Mo₂WO₈ [No. 12] by HSE06 => computed bandgap 0.00 eV
GdCuO2 [P63/mmc] by HSE06 => computed bandgap 3.85 eV
GaIr₂Ti [No. 139] by HSE06 => computed bandgap 0.00 eV
ordered Si₀.₂₅Ge₀.₇₅ [No. 156], under biaxial strain of +3% in the (0001) plane by SCAN => computed bandgap 0.00 eV
V₂Ce [No. 191] by HSE12s => computed bandgap 0.00 eV
Ni₈As₂P [No. 12], under biaxial strain of -1.6% in the (001) plane by HSE06 => computed bandgap 0.00 eV
AuCuIn2Sb4 [P3m1] by LDA => computed bandgap 0.00 eV
Y₄C₃ [No. 220] by PBEsol => computed bandgap 0.34 eV
MoWAs₂Br₂ [No. 156], under biaxial strain of +1% in the (0001) plane by evGW0@PBEsol => computed bandgap 0.85 eV
WC-type RuB, at 4.5 GPa by rSCAN => computed bandgap 0.00 eV
CH7N7O4 [Pc] by LMBJ => computed bandgap 4.23 eV
Pb₅In₇ [No. 25] by PBEsol => computed bandgap 0.00 eV
Mg₂Zn₂SSe₃ [No. 156] by LDA => computed bandgap 1.77 eV
InGa3N2As2 [R3m], at 12 GPa by r2SCAN => computed bandgap 0.00 eV
Sn₂Si₄C₅Ge [No. 25], at 15 GPa by r2SCAN => computed bandgap 0.00 eV
NbW3S5Te3 [P3m1], +3% biaxial strain in the (0001) plane, other dimensions held by rev-vdW-DF2 => computed bandgap 0.00 eV
Rh₃CoSb₄S₄ [No. 146], cell parameters taken from CoRh₃As₄S₄ by LC-ωPBE => computed bandgap 5.88 eV
TiO2 [P63/mmc] by r2SCANh => computed bandgap 4.63 eV [experiment: TiO2 (phase not stated): band gap = 3.1 eV (approximate)]
Cr7Ge [Pm-3] by HSE06 => computed bandgap 0.00 eV
Pb4SnS3Se2 [I4/mmm] by N12 => computed bandgap 0.26 eV
Ru₂LiP [No. 63] by LDA => computed bandgap 0.00 eV
NbW3Se8 [Pmm2] by optPBE-vdW => computed bandgap 0.00 eV
Mg₅Hg₃S₇Se [No. 156], under biaxial strain of -2% in the (0001) plane by PBE0@PBE => computed bandgap 2.17 eV
C₄S₆ [No. 14], under biaxial strain of -1% in the (010) plane by r2SCAN+D3(BJ) => computed bandgap 1.81 eV